Computed values

r²SCAN run on ZrNi2Al5 (I4/mmm), (114) surface, ending in 2 Al over Ni finished: directionally averaged tensile surface stress = 2.2 N/m
r²SCAN with HSE06 band edges run on rhombohedral La₆O₁₂W (R3̄, rhombohedral), point defect Gd_La (remark: further charges may be stable) finished: zero-phonon transition energy for electron capture by the q = +1 defect = 3.67 eV, Franck–Condon shift for electron capture at charge +1 = 1.30 eV, mean phonon energy Eph for capture of an electron by the +1 charge state = 47 meV, Huang–Rhys factor (lower bound) for electron capture in the +1 charge state = 27.5, classical NMP barrier (e⁻ capture, initial charge state +1) = 1.07 eV, emission peak energy for radiative electron capture in charge state +1 = 2.36 eV
HSE run on triclinic F₆PdSc (P1̄, triclinic), (101̄) face, F-terminated, with 2 F beneath, from the bulk band edges finished: ionisation energy = 9.2 eV
r²SCAN+rVV10 with HSE06 band edges run on rhombohedral DyKS₂ (R3̄m, rhombohedral), point defect K_Dy, under the most favorable growth conditions for the defect (remark: further charges may be stable) finished: formation energy at the VBM for charge state -1 = 3.06 eV, formation energy at the VBM for charge state -2 = 4.01 eV
HSE run on monoclinic ordered Hf₀.₅Zr₀.₅O₂ (Pc, monoclinic), point defect La_Hf, ordered alloy phase (remark: the host may rearrange around La_Hf(+1)) finished: (1+/0) thermodynamic transition level above the valence band edge = 0.60 eV, (1+/0) thermodynamic transition level below the conduction band edge = 4.99 eV
r²SCAN run on cubic B₆Co₂₀Mn₃ (Fm3̄m, cubic), (110) face, Mn₃Co₆B₂-terminated, with Co beneath finished: electron work function = 4.4 eV
r²SCAN with HSE06 band edges run on monoclinic Cu₂S₃Si, point defect Si_S, crystallographic site 4a located at 0.39, 0.08, 0.14 (remark: further charges may be stable) finished: unpaired electron count at charge -1 = 1, unpaired electron count at charge -2 = 0.00
r²SCAN+rVV10 run on orthorhombic SSn₃Te₂ (Immm, orthorhombic), (001) face, terminated by a half-occupied layer of SnS, with Sn beneath finished: vertical relaxation of surface tin (negative towards the centre of the slab) = -0.25 Å, vertical relaxation of surface sulfur (negative towards the centre of the slab) = -0.26 Å